* Ta₃W₂Mo₂(010) [P1̄], thickness t = 17.9 Å: DFT-PBEsol mean density of states in a window of roughly ±0.2 eV centred on E_F 0.673 states/eV per atom
* Y6AsSb5 [C2/m], (010) surface, 12.8 Å film: DFT-r2SCAN mean density of states in a window of roughly ±0.2 eV centred on E_F 0.214 states/eV per atom
* Cr₃Pd₇(010) [C2/m], thickness t = 7.7 Å: DFT-r2SCAN (remark: not the ground state) mean density of states in a window of roughly ±0.2 eV centred on E_F 0.949 states/eV per atom, spin polarization around the Fermi energy 68.80 %, maximum local spin moment 3.848 μB
* Zr₂SSeTe₂ [Pm], freestanding sheet, 3L: rVV10 mean density of states in a window of roughly ±0.2 eV centred on E_F 0.209 states/eV per atom
* PtPdSi2 [P21/m]: DFT-r2SCAN mean density of states in a window of roughly ±0.2 eV centred on E_F 0.229 states/eV per atom
* Nb3Pd2 [I4/mmm], (101) surface, 11.0 Å film: MS-B86bl mean density of states in a window of roughly ±0.2 eV centred on E_F 0.956 states/eV per atom
* LaZn₂GaGe(010) [Imm2], thickness t = 8.6 Å: DFT-HSE06 (remark: doubtful) mean density of states in a window of roughly ±0.2 eV centred on E_F 0.396 states/eV per atom
* CsUAuSe₃(110) [Cmcm], thickness t = 8.0 Å: DFT-PBEsol mean density of states in a window of roughly ±0.2 eV centred on E_F 0.936 states/eV per atom, spin polarization around the Fermi energy 100 %, maximum local spin moment 1.867 μB
* CoNi₂InSb(112̄0) [P6̄m2], thickness t = 6.2 Å: DFT-PBEsol mean density of states in a window of roughly ±0.2 eV centred on E_F 0.884 states/eV per atom
* Pt₅Al(110) [P4/mmm], thickness t = 9.8 Å: r2SCAN+SOC mean density of states in a window of roughly ±0.2 eV centred on E_F 0.989 states/eV per atom
* Y3Pt2AgIn3 [P-62m], (10-10) surface, 6.7 Å film: WC mean density of states in a window of roughly ±0.2 eV centred on E_F 0.888 states/eV per atom
* Sc₃RuGa₂Al₃(101̄0) [P6̄2m], thickness t = 22.9 Å: DFT-HSE06 mean density of states in a window of roughly ±0.2 eV centred on E_F 0.437 states/eV per atom
* Pd₃Au(100) [I4/mmm], thickness t = 7.9 Å: r2SCAN+SOC mean density of states in a window of roughly ±0.2 eV centred on E_F 1.506 states/eV per atom
* CoPtNi2Al2 [P4mm], (110) surface, 8.0 Å film: DFT-PBEsol mean density of states in a window of roughly ±0.2 eV centred on E_F 0.784 states/eV per atom, spin polarization around the Fermi energy -29.46 %, maximum local spin moment 1.293 μB
* Zr₄IrGa(100) [I422], thickness t = 6.6 Å: DFT-PBEsol mean density of states in a window of roughly ±0.2 eV centred on E_F 0.977 states/eV per atom
* InSn(001) [Pmmn], thickness t = 20.1 Å: DFT-r2SCAN mean density of states in a window of roughly ±0.2 eV centred on E_F 0.378 states/eV per atom
* Sc₄Ag₂CuAl [R3̄m]: DFT-HSE06 mean density of states in a window of roughly ±0.2 eV centred on E_F 0.550 states/eV per atom
* Nb₅Te₄(110) [I4/m], thickness t = 21.8 Å: r2SCAN+SOC mean density of states in a window of roughly ±0.2 eV centred on E_F 0.551 states/eV per atom
* W₅Mo(100) [C2/m], thickness t = 4.7 Å: DFT-PBEsol (remark: doubtful: this method may have relaxed the cell to another structure than the given one) mean density of states in a window of roughly ±0.2 eV centred on E_F 1.896 states/eV per atom
* TiVAl₂, (100)-oriented film, thickness ≈ 8 Å, indexed as {110} in the underlying tetragonal cell, Ga substituted for the outermost Al: DFT-r2SCAN mean density of states in a window of roughly ±0.2 eV centred on E_F 0.682 states/eV per atom
* iron monoaluminide(001) [Imma], thickness t = 16.3 Å: r2SCAN+rVV10 (remark: doubtful: the cells may differ in a second way, such as a distortion that only some of them made, so their differences needn't come from the stated change) mean density of states in a window of roughly ±0.2 eV centred on E_F 0.477 states/eV per atom
* Sc₄Zn₃Al(112̄0) [R3̄m], thickness t = 11.7 Å: DFT-PBEsol mean density of states in a window of roughly ±0.2 eV centred on E_F 1.025 states/eV per atom
* BaSrMgIn(110) [F4̄3m], thickness t = 11.7 Å: DFT-HSE06 mean density of states in a window of roughly ±0.2 eV centred on E_F 0.514 states/eV per atom
* ordered W₀.₆₂₅Mo₀.₃₇₅(101̄0) [R32], thickness t = 10.2 Å: vdW-DF2 mean density of states in a window of roughly ±0.2 eV centred on E_F 0.909 states/eV per atom
* Hf2CN [I41/amd], (001) surface, 9.1 Å film: DFT-HSE06 mean density of states in a window of roughly ±0.2 eV centred on E_F 0.130 states/eV per atom
* Y₂AgSe(001) [Cmcm], thickness t = 8.3 Å: HISS mean density of states in a window of roughly ±0.2 eV centred on E_F 0.526 states/eV per atom
* MgLaSn [P4/nmm], (100) surface, 13.8 Å film: r2SCAN+SOC mean density of states in a window of roughly ±0.2 eV centred on E_F 0.767 states/eV per atom
* In₂GaP₂As(112̄0) [P3̄m1], thickness t = 9.5 Å: HSEsol mean density of states in a window of roughly ±0.2 eV centred on E_F 0.233 states/eV per atom
* HfTiGe4 [C2/m]: DFT-HSE06 mean density of states in a window of roughly ±0.2 eV centred on E_F 0.393 states/eV per atom
* BaSrRhO₃(100) [C2/m], thickness t = 19.6 Å: DFT-r2SCAN mean density of states in a window of roughly ±0.2 eV centred on E_F 0.356 states/eV per atom
* Mo₂CSi [P6̄m2]: HISS mean density of states in a window of roughly ±0.2 eV centred on E_F 0.264 states/eV per atom, ⟨v_F⟩ 5.764 10⁵ m/s
* ZnGa₄Al₅ [P2/m]: DFT (LDA) mean density of states in a window of roughly ±0.2 eV centred on E_F 0.405 states/eV per atom